First-principles data

[PBE] orthorhombic NbZrTi2O8 (Imm2, orthorhombic): E_form = -2.98 eV atom⁻¹
[PBEsol] TaMo3SeTe7, nanosheet (remark: doubtful: it includes the strain energy of another functional's geometry): E_form = -0.27 eV atom⁻¹